DFT results

SevenNet-0 (machine-learned potential) gives Au8Sn3 (C2/m) (remark: doubtful: it relaxed to a cell whose proportions differ from the given one's by over 8%) a lowest optical phonon frequency at Γ (imaginary shown as negative) of 13.15 cm^-1.
EAM (force field) predicts that TaWCo₉Cu (R3m) has a lowest optical phonon frequency at Γ (imaginary shown as negative) of 67.34 cm^-1.
PET-OMat-S (machine-learned potential) gives AgScS2 (P3m1) a lowest optical phonon frequency at Γ (imaginary shown as negative) of 45.53 cm^-1.
MACE-MPA-0 (machine-learned potential) predicts that MnZnCd₂In₃ (C2/m) has a lowest optical phonon frequency at Γ (imaginary shown as negative) of -27.99 cm^-1.